First-principles data

According to HSE03, a (100) film of Li2VAlO4 (about 10 Å thick (on the ordered crystal's own axes), with Co for the outermost V) has a magnetic moment per atom of 0.25 Bohr magnetons per atom.